DFT results

According to r2SCAN, amorphous indium gallium oxide (In:Ga = 2:1 in atomic ratio) with interstitial oxygen (at a site where it rests at charge 0 as a peroxide ion, with O bonded to Ga at 1.98 Å, In at 2.30 Å, In at 2.32 Å, and O bonded to Ga at 2.13 Å, In at 2.13 Å, Fermi level at the conduction band minimum, against ½O2) (remark: a learned potential made the glass; not checked against measurements, and a related check on crystals missed; a single hole may be bound too weakly; one site in one model) has a formation energy (charge -1) of 0.62 eV. At the harmonic free energies on r2SCAN+rVV10//rev-vdW-DF2 level, an adlayer of atomic I on Mo/Si-terminated tetragonal MoSi2(110) (1.25 nm² cell) (remark: not checked against measurements; rough, and ignores reactions) shows an equilibrium coverage (200 °C, under 10 Pa of I2) of 5.6 per nm², an equilibrium coverage (300 °C, under 10 Pa of I2) of 5.6 per nm² and an equilibrium coverage (400 °C, under 10 Pa of I2) of 5.6 per nm². At the PBEsol + Boltzmann transport with a constant mean free path level, Au1 Mg3 (space group P6_3cm) (r2SCAN-relaxed structure) (remark: the same calculation in r2SCAN missed its lab check; a component's sign depends on the scattering that is assumed; may not be converged) shows an ordinary weak-field Hall coefficient at 295 K (negative if electron-like) (field along a) of 1.47 ×10⁻¹⁰ m³/C, an ordinary weak-field Hall coefficient at 295 K (negative if electron-like) (field along c) of -0.424 ×10⁻¹⁰ m³/C and an ordinary weak-field Hall coefficient at 295 K (negative if electron-like) (averaged over directions) of 0.836 ×10⁻¹⁰ m³/C. At the ωB97X-D3(BJ) level, gaseous GeMeF3⁺ (doublet, cation of: trifluoro(methyl)germane) shows a zero-point energy of 1.121 eV, a lowest harmonic wavenumber of 81 cm-1 and a highest harmonic wavenumber of 3213 cm-1. At the r2SCAN level, a Zn atom (bonded to 4 O; 2.74 Å from the defect) at an O vacancy holding one H (charge +1; as H on metal; the missing O was bonded to 2 Ga and 2 Zn; nearest metals Ga at 1.7 Å, Zn at 2.5 Å, Zn at 2.7 Å, Zn at 3.4 Å and Ga at 3.6 Å) in non-crystalline Ga-Zn oxide of metal composition Ga:Zn = 1:2 (remark: not checked against measurements; a learned potential made the glass; includes a lasting rearrangement of the glass; without the cell's charged background, about 0.2 eV higher per unit of positive charge; with the core hole its sign may differ) shows an initial-state Zn 1s binding-energy shift (relative to its element's mean in the defect-free film) of 0.20 eV and an initial-state Zn 1s binding-energy shift (relative to the same atom without the defect) of 0.07 eV. According to PBEsol, a single Cr adatom on Mo(110) (remark: the same calculation in r2SCAN+rVV10 missed its lab check on barriers; functionals disagree on its spin) has a hopping diffusion barrier in the easiest direction of 0.393 eV. According to r2SCAN on r2SCAN+rVV10 geometries, a Pbcn HfO2 (001) slab in vacuum (6 cation layers) (indices for (a, b, c) = (4.9, 5.7, 5.2) Å, 1 H2O(ads) per 28 Å² on each side) (remark: the same calculation in r2SCAN+rVV10 missed its lab check) has a surface energy (mean of both faces, relative to the crystal and free H2O at 0 K) of 0.75 J/m2 and an energy change from the bare film (per H2O taken up, negative if favorable) of -1.821 eV. According to r2SCAN+rVV10, Y-doped wurtzite Al0.67Sc0.33N with Y on 16.7% of cation sites ((0001) film, +2% epitaxial strain, one Al24Sc16Y8N48 SQS supercell) has a density of 3.760 g/cm³, an effective polar phonon frequency (perpendicular to c) of 536 cm-1 and an effective polar phonon frequency (along c) of 381 cm-1. At the r2SCAN+rVV10 level, the etch step F2(g) → F (on a further Si and a further Si) + F (on a further Si), with the surface's Si-Si parted (the first reaction of F2 near the C-Si back bond of (*Si)CF3; once the site has reacted with 2 F2; C in place of the reacting Si atom) on (100) silicon with a 2×1 dimer reconstruction and every dimer atom singly F-terminated (cell area 1.18 nm²) (remark: not checked against measurements) shows an adsorption energy before reaction (negative if bound) of -0.17 eV and a reaction energy (from the separated reactants to the product) of -5.71 eV. At the HSE06 ΔSCF on r2SCAN geometries level, a Zn atom (neighbours O at 1.94, 1.98 and 2.04 Å; H at 1.72 Å; nearest metal Zn at 2.60 Å; 1.72 Å from the defect) at interstitial H (charge -1; as H on metal; nearest metals Zn at 1.7 Å, Zn at 1.8 Å, Zn at 2.5 Å, Zn at 2.6 Å and Zn at 3.0 Å) in non-crystalline In-Zn oxide of metal composition In:Zn = 1:3 (remark: not checked against measurements; a learned potential made the glass; usually not the lowest form at this charge; includes a lasting rearrangement of the glass; without the cell's charged background, about 0.2 eV higher per unit of positive charge) shows a core-level Zn 2p binding-energy shift (relative to its element's mean in the defect-free film) of 0.28 eV. At the HSE06-D3(BJ)//r2SCAN+rVV10 level, the reaction [C2H5O]* + Hf(NMe2)4 → NMe2* + [C2H5O]Hf(NMe2)3 (Hf(NMe2)4 = tetrakis(dimethylamido)hafnium) at a full inhibitor layer of ethanol (bound by EtOH + OH* → C2H5O* + H2O; 3.4 per nm²), less one molecule per cell, on amorphous MoO3 with an OH density of 4.1 nm⁻², as a model of native Mo oxide (surface cell area 1.46 nm²) (remark: not checked against measurements; a higher saddle may lie on the way; a structure isn't fully relaxed; from a constrained structure, not a true saddle; its electronic state is in doubt; one patch of a glass that a learned potential made) shows an activation barrier (from the adsorbed state) of 0.71 eV. At the r2SCAN-D4//ωB97X-D3(BJ) level, the gas-phase ion-pair formation e⁻ + Hacnac → CH3C(O)CHC(CH3)NH⁻ + CH3⁺ + e⁻ (parent molecule: 4-methylamino-3-penten-2-one) (remark: not checked against measurements) shows a thermochemical threshold energy at 0 K of 10.99 eV. According to r2SCAN, the tetragonal P42/nmc phase of HfO2 with Al (6.25% of cation sites) and Ti (3.12% of cation sites), charge-balanced by vacancies on 1.56% of the O sublattice (no applied stress, one SQS realization with cell contents Hf29Al2TiO63) (remark: the same calculation in r2SCAN+rVV10 missed its lab check; the tetragonal cell is distorted, and is tetragonal only on average) has a mean static permittivity (at fixed strain) of 28.7, a lowest principal static permittivity (at fixed strain) of 19.5, a middle principal static permittivity (at fixed strain) of 31.9 and a highest principal static permittivity (at fixed strain) of 34.8. At the r2SCAN level, Pca2₁ Hf0.5Zr0.5O2 with 3.12% Ca on cation sites, compensated by vacancies on 1.56% of O sites (no applied stress, one SQS realization with cell contents Zr16Hf15CaO63) (remark: not checked against measurements) shows a Hill bulk modulus of 209 GPa and a Hill shear modulus of 104 GPa. According to r2SCAN ΔSCF on HSE06 geometries, a Hf atom (bonded to 6 O at 1.94 to 2.29 Å; 5.6 Å into the amorphous HfO2 from the interface) in a stack of overlayer of HfO2 on (001)-oriented InAs terminated by indium atoms (remark: atoms' shifts narrowly missed their lab check; one small model of the interface; the frozen core made Hf's shifts 21% too large in test molecules) has a core-level Hf 4f binding-energy shift (relative to the mean line inside the amorphous HfO2) of -0.35 eV. According to HSE06, a Ga vacancy near the interface of Al2O3 on GaN(0001) (GaN side of interface 2, the N-face (000-1) of GaN facing Al2O3, 1.6 Å in, 4 N neighbours) (remark: one site in one model; not converged with the cell's size; this method missed its lab check) has a transition level above valence band of GaN (-2/-3) of 2.62 eV, a transition level below conduction band of GaN (-2/-3) of 0.59 eV, a transition level above valence band of amorphous Al2O3 (-2/-3) of 4.08 eV and a transition level below conduction band of amorphous Al2O3 (-2/-3) of 1.36 eV. At the PBEsol ΔSCF on r2SCAN+rVV10 geometries level, an F atom (in C4F6; bonded to C, and to Ti of the surface; one of 2 alike) of reacted octafluorocyclobutane (split into C4F6 (on Ti) and 2 × F (on Ti)) on bare TiN(100) (coverage 0.86 per nm²) (remark: not checked against measurements; other products may be lower) shows a core-level F 1s binding-energy shift (relative to F bonded to C in gaseous C4F8, after adding the adsorbate-free surface's work function) of -3.43 eV. At the r2SCAN level, the point defect Mn_Ga in monoclinic gallium oxide (most favourable atomic arrangement for each defect charge) (remark: not checked against measurements) shows a relaxation volume (charge 0) of 1.3 Å³. At the r2SCAN+rVV10 level, Mo(C6H6)2 adsorbed on a full inhibitor layer of bis(dimethylamino)dimethylsilane (bound by SiMe2(NMe2)2 + H* → SiC4H12N* + C2H7N; 1.8 per nm²), less one molecule per cell, on amorphous Al2O3 with 7.2×10¹⁴ OH/cm² (surface cell area 1.11 nm²) (remark: one patch of a glass that a learned potential made; the slab has a lower form) shows a shortest distance from the molecule's H to the surface's Al of 2.63 Å, a height of the precursor's Mo above the undisturbed layer's top heavy atom of -0.2 Å and a net Bader charge of the adsorbed molecule of 0.04 e. According to r2SCAN-D4//PBE0-D3(BJ), the gas-phase reaction Y(guan)3 → Y(guan)2 + guan (guan: N,N'-diisopropyl-2-dimethylamidoguanidinato) (remark: not checked against measurements; the functionals disagree widely) has a bond dissociation enthalpy at 298 K of 462.8 kJ/mol. According to LDA, Te-substituted rutile TiO2 (3 Te_Ti per 8-f.u. cell) (one quasi-random cell, stress-free, space group C2, the ideal rutile cell's axes a ≤ b, single domain at 0 K and fixed strain) (remark: the same calculation in r2SCAN+rVV10 missed its lab check; the cell is polar, so this may be a frozen ferroelectric's response; undoped rutile TiO2 comes out much too soft) has a mean static permittivity of 63.8, a static permittivity along a of 42.1, a static permittivity along b of 42.1 and a static permittivity along c of 107. At the DD-PBE0 level, interstitial Cl in amorphous InGaZnO4 of low density (5.53 g/cm³) (Fermi level at the conduction band minimum, against ½Cl2) (remark: a learned potential made the glass; not checked against measurements) shows a standard deviation over sites of the formation energy (charge -1) of 0.32 eV. At the RPBE//rev-vdW-DF2 level, COH* → OH* + C* on Si-terminated Mo5Si3(110) shows an activation barrier from the adsorbed reactant of 1.40 eV. According to scalar-relativistic CCSD(T), a free pair of neutral magnesium and barium atoms (lowest-energy electronic solution found, head-on encounter, energy as ECM) (remark: not checked against measurements) has a distance of closest approach (at 1000 eV) of 0.542 Å and a distance of closest approach (at 3000 eV) of 0.3626 Å. According to r2SCAN+rVV10, monoclinic (P21/c) ZrO2 with Ti on 6.25% of the cation sites (stress-free, one quasi-random Zr30Ti2O64 cell) (remark: not checked against measurements) has an energy relative to the polar Pca21 phase of -37.0 meV per formula unit. At the PBEsol + Kubo-Greenwood level, Al3Li with an amorphous structure (quenched from the liquid, stationary atoms) (remark: the same calculation in r2SCAN missed its lab check on glasses; a learned potential made the glass) shows a residual resistivity of 45.4 μΩ cm. At the r2SCAN + dilute-defect thermodynamics level, CuAl2 (space group I4/mcm) (0.2 at.% excess Al) (remark: this method missed its lab check on diffusion in compounds; a lower path may exist) shows an effective activation energy at 300 °C of diffusion by the Cu antisite-vacancy pair, formation plus migration (along c) of 3.41 eV. At the HSE06-D3(BJ)//r2SCAN+rVV10 level, the reaction [C2H3O2]* + Ta(NMe2)5 → NMe2* + [C2H3O2]Ta(NMe2)4 (Ta(NMe2)5 = pentakis(dimethylamido)tantalum) at a full inhibitor layer of acetic acid (bound by AcOH + OH* → C2H3O2* + H2O; 3.4 per nm²) on amorphous SiO2 with 4.1×10¹⁴ OH/cm² (surface cell area 1.45 nm²) (remark: not checked against measurements; one patch of a glass that a learned potential made; the slab has a lower form) shows a reaction energy (from the separated reactants to the adsorbed products) of -1.57 eV and a reaction energy (from the separated reactants to the separated products) of -0.74 eV. According to HISS, a Si monovacancy near the interface between Si3N4 and Si(001) (site with 4 bonded Si neighbours, 9.3 Å into Si from interface 2) (remark: one site in one model; a nearby site is lower; a lower state of another sort isn't counted; the defect moves or rebonds away from this site; the same calculation in HSE06 missed its lab check) has a transition level above valence band of Si (0/-1) of 0.86 eV and a transition level above valence band of Si (-1/-2) of 1.29 eV. According to rev-vdW-DF2//r2SCAN+rVV10, tetrakis(dimethylamido)hafnium adsorbed on a full inhibitor layer of methanesulfonic acid (bound by MeSO3H → CH3SO3* + ½ H2; 6.1 per nm²), less one molecule per cell, on clean (110) surface of tungsten (surface cell area 1.48 nm²) (remark: not checked against measurements; its electronic state is in doubt) has a molecular adsorption energy (negative if bound) of -0.66 eV. According to transition-state theory on r2SCAN+rVV10, one adsorbed Cu atom at an A-type step (square microfacet) of Cu(111) with an alternating Cu–Al step edge (remark: this method missed its lab check on barriers; the added element's arrangement is assumed) has a rate per path of hopping along the step's foot (25 °C) of 980000 s⁻¹, a rate per path of hopping along the step's foot (100 °C) of 2.1e+07 s⁻¹, a rate per path of hopping along the step's foot (250 °C) of 6.7e+08 s⁻¹ and a rate per path of hopping along the step's foot (400 °C) of 4.6e+09 s⁻¹. According to scalar-relativistic LDA, a free pair of neutral chlorine and lanthanum atoms (for the lowest-energy unrestricted determinant found) (remark: unlike r2SCAN's) has a net number of unpaired spins (1 Å apart) of 0.00, a net number of unpaired spins (1.2 Å apart) of 2, a net number of unpaired spins (1.3 Å apart) of 2, a net number of unpaired spins (1.6 Å apart) of 0.00, a net number of unpaired spins (2 Å apart) of 0.00 and a net number of unpaired spins (2.2 Å apart) of 0.00.